Computed values

Calculations on a (110)-oriented surface of β-nickel monoaluminide (18.2 Å slab) with DFT (PBEsol) yield a N(E) within ~0.2 eV of EF of 0.465 states/eV per atom.
With DFT-LDA, we obtain for AgCu [P4/nmm] a N(E) within ~0.2 eV of EF of 0.284 states/eV per atom and a Fermi velocity averaged over the Fermi surface of 10.79 10⁵ m/s.
With PW91, we obtain for a (110)-oriented surface of B2 YCu (12.1 Å slab) a N(E) within ~0.2 eV of EF of 0.764 states/eV per atom.
With DFT-LDA, we obtain for the (100) surface of TiGaSb [Fdd2] (3.9 Å film) a N(E) within ~0.2 eV of EF of 0.645 states/eV per atom.
Calculations on the (010) surface of TaW2Mo3 [Cmm2] (4.5 Å film) with vdW-DF-cx yield a N(E) within ~0.2 eV of EF of 1.072 states/eV per atom.
With DFT-LDA, we obtain for the (010) surface of CrTaN2 [Cm] (6.2 Å film) (remark: not the ground state) a N(E) within ~0.2 eV of EF of 0.580 states/eV per atom, a spin polarisation near the Fermi level of -4.18 % and a highest spin moment of any atom of 1.838 μB.
Calculations on a (101)-oriented surface of L10 PdPt [P4/mmm] (13.5 Å slab) with DFT (PBE) yield a N(E) within ~0.2 eV of EF of 1.939 states/eV per atom.
Calculations on a (010)-oriented surface of MnFe2 [Cmmm] (4.0 Å slab) with DFT (PBE) (remark: doubtful) yield a N(E) within ~0.2 eV of EF of 1.006 states/eV per atom, a spin polarisation near the Fermi level of -30.78 % and a highest spin moment of any atom of 2.680 μB.
Calculations on an isolated sheet of 1T-iron(II) chloride (1-layer slab) with DFT-LDA yield a N(E) within ~0.2 eV of EF of 0.823 states/eV per atom, a spin polarisation near the Fermi level of -100 % and a highest spin moment of any atom of 3.389 μB.
With DFT (PBE), we obtain for a (100)-oriented surface of MnP-type nickel monosilicide (10.3 Å slab) a N(E) within ~0.2 eV of EF of 0.417 states/eV per atom.
Calculations on a (11-20)-oriented surface of Zr2AlC MAX phase [P6_3/mmc] (8.2 Å slab) with DFT (PBEsol) yield a N(E) within ~0.2 eV of EF of 0.705 states/eV per atom.
With DFT (PBEsol), we obtain for a (010)-oriented surface of TiVS2 [Pmc2_1] (5.8 Å slab) a N(E) within ~0.2 eV of EF of 0.889 states/eV per atom.